We ran BEEF-vdW on the (11-20) facet of Co-Cu-Sn-Bi compound CoCuSnBi in P3m1 (d_slab = 4.1 Å) (remark: doubtful) and found that its average DOS within approximately ±0.2 eV of the Fermi level is 0.557 states/eV per atom. We ran HSE06 on the Ti-Au compound TiAu2 in I4/mmm and found that its average DOS within approximately ±0.2 eV of the Fermi level is 0.318 states/eV per atom, its spin polarization ratio near the Fermi energy is 33.42 % and its highest spin moment of any atom is 0.706 μB. When the (0001) facet of Ta-Ru compound TaRu3 in P63/mmc (d_slab = 8.7 Å) is calculated with r²SCAN (remark: doubtful), the average DOS within approximately ±0.2 eV of the Fermi level is 0.908 states/eV per atom. When the (1 1 0) facet of La-Ag-Al compound La8Ag2Al in C2/m (d_slab = 4.9 Å) is calculated with HSE06, the average DOS within approximately ±0.2 eV of the Fermi level is 1.250 states/eV per atom. We ran PBEsol on the (0 1 0) facet of tantalum rhodium phosphide TaRhP in Pnma (d_slab = 5.6 Å) and found that its average DOS within approximately ±0.2 eV of the Fermi level is 0.743 states/eV per atom. When the (1 0 1) facet of Mo-Cu-Al compound MoCuAl4 in P4/mmm (d_slab = 6.7 Å) is calculated with HSE06 (remark: doubtful: the cells may differ in a second way, such as a distortion that only some of them made, so their differences needn't come from the stated change), the average DOS within approximately ±0.2 eV of the Fermi level is 0.443 states/eV per atom. When the (11-20) surface of Ni3Cu in R-3m (4.9 Å film) is calculated with PBEsol, the average DOS within approximately ±0.2 eV of the Fermi level is 1.735 states/eV per atom, the spin polarization ratio near the Fermi energy is -79.32 % and the highest spin moment of any atom is 0.744 μB. We ran PBEsol on the (001) surface of PuSb in Fm-3m (12.3 Å film) and found that its average DOS within approximately ±0.2 eV of the Fermi level is 4.763 states/eV per atom, its spin polarization ratio near the Fermi energy is 97.52 % and its highest spin moment of any atom is 5.088 μB. When the (1 1 0) facet of Nb-Mo-Al compound Nb5Mo4Al in P4/mmm (d_slab = 4.6 Å) is calculated with r²SCAN+SOC, the average DOS within approximately ±0.2 eV of the Fermi level is 1.079 states/eV per atom. We ran optB86b-vdW on the La-Rh-Pd compound La2Rh2Pd in P4/mbm and found that its average DOS within approximately ±0.2 eV of the Fermi level is 0.468 states/eV per atom. We ran r²SCAN on the (100) surface of Ta2SnSe4 in Imm2 (5.1 Å film) and found that its average DOS within approximately ±0.2 eV of the Fermi level is 0.328 states/eV per atom. When the (1 0 0) facet of Hf2Nb3C2N3 in C2/m (d_slab = 18.4 Å) is calculated with HSE06, the average DOS within approximately ±0.2 eV of the Fermi level is 0.311 states/eV per atom. When the (1 0 1) facet of Ni-Cu compound NiCu4 in I4/mmm (d_slab = 7.4 Å) is calculated with HSE06, the average DOS within approximately ±0.2 eV of the Fermi level is 0.348 states/eV per atom. When a (100)-oriented slab of Au-Ag compound Au2Ag3 (around 10 angstroms thick, outermost silver swapped out for zinc) is calculated with PBEsol, the average DOS within approximately ±0.2 eV of the Fermi level is 0.347 states/eV per atom. We ran HSE06 on the (1 0 1) facet of Sc-Cu-Al compound Sc3Cu2Al in P4/mmm (d_slab = 6.1 Å) (remark: doubtful) and found that its average DOS within approximately ±0.2 eV of the Fermi level is 0.573 states/eV per atom. When a (010)-oriented slab of Mn-Fe compound Mn5Fe (around 11 angstroms thick, outermost manganese swapped out for chromium) is calculated with PBEsol (remark: doubtful), the average DOS within approximately ±0.2 eV of the Fermi level is 1.171 states/eV per atom, the spin polarization ratio near the Fermi energy is 4.79 % and the highest spin moment of any atom is 1.960 μB. When the (1 1 0) facet of Ti-Mo-Zn compound Ti5MoZn4 in P4/mmm (d_slab = 6.7 Å) is calculated with PBEsol, the average DOS within approximately ±0.2 eV of the Fermi level is 1.160 states/eV per atom. When the (010) surface of V5Pd in C2/m (9.1 Å film) is calculated with PBEsol, the average DOS within approximately ±0.2 eV of the Fermi level is 1.285 states/eV per atom. We ran r²SCAN+SOC on the (10-10) facet of Ba-Pt-In compound BaPt2In in P63/mmc (d_slab = 12.0 Å) and found that its average DOS within approximately ±0.2 eV of the Fermi level is 0.520 states/eV per atom. When the (0 1 0) facet of La2Mn2CGe2 in C2/m (d_slab = 8.2 Å) is calculated with PBEsol, the average DOS within approximately ±0.2 eV of the Fermi level is 0.729 states/eV per atom, the spin polarization ratio near the Fermi energy is -3.79 % and the highest spin moment of any atom is 2.285 μB. In experiments on Tm (phase not stated), the ordered moment is 7 μB (for Tm, 4.2 K, 4 up 3 down antiphase structure, neutron diffraction). When fcc thulium is calculated with PBEsol+SOC, the average DOS within approximately ±0.2 eV of the Fermi level is 9.627 states/eV per atom, the highest spin moment of any atom is 1.015 μB and the largest absolute orbital contribution to an atom's magnetic moment is 1.967 μB. We ran optB86b-vdW on the La-Pd-Au-In compound LaPdAuIn in R3m and found that its average DOS within approximately ±0.2 eV of the Fermi level is 0.651 states/eV per atom and its mean Fermi speed is 5.014 10⁵ m/s. We ran WC on the (1 1 0) facet of titanium molybdenum antimonide Ti2MoSb in P4/mmm (d_slab = 12.0 Å) and found that its average DOS within approximately ±0.2 eV of the Fermi level is 0.887 states/eV per atom. We ran HSE06 on the (1 1 0) facet of AgTeSe4 in P2/c (d_slab = 4.0 Å) and found that its average DOS within approximately ±0.2 eV of the Fermi level is 0.221 states/eV per atom. When the (100) surface of LaPt2ZnSi in P4/nmm (6.3 Å film) is calculated with rev-vdW-DF2, the average DOS within approximately ±0.2 eV of the Fermi level is 0.509 states/eV per atom. When the (001) surface of La2In in Pnma (19.5 Å film) is calculated with HSE06 (remark: doubtful: the cells may differ in a second way, such as a distortion that only some of them made, so their differences needn't come from the stated change), the average DOS within approximately ±0.2 eV of the Fermi level is 0.726 states/eV per atom. When the (1 0 0) facet of Sr-Ni compound Sr2Ni3 in Immm (d_slab = 4.2 Å) is calculated with PBEsol, the average DOS within approximately ±0.2 eV of the Fermi level is 1.449 states/eV per atom. When Fe2Co in P-3m1 is calculated with v2-sregTM, the average DOS within approximately ±0.2 eV of the Fermi level is 0.304 states/eV per atom, the spin polarization ratio near the Fermi energy is -8.07 % and the highest spin moment of any atom is 2.740 μB. We ran PBEsol+D3 on a (001) film of Ba3Sr (about 14 Å thick ({110} on the underlying cubic axes)) and found that its average DOS within approximately ±0.2 eV of the Fermi level is 1.319 states/eV per atom. We ran HSE06 on the (110) surface of Sc2CuS in Cmcm (10.5 Å film) and found that its average DOS within approximately ±0.2 eV of the Fermi level is 0.479 states/eV per atom. When the Mg-La-Pd compound MgLaPd in P-62m is calculated with r²SCAN+SOC, the average DOS within approximately ±0.2 eV of the Fermi level is 0.704 states/eV per atom. We ran PBEsol on the (11-20) facet of Ba-La-Au compound BaLaAu4 in P6/mmm (d_slab = 9.5 Å) and found that its average DOS within approximately ±0.2 eV of the Fermi level is 0.547 states/eV per atom.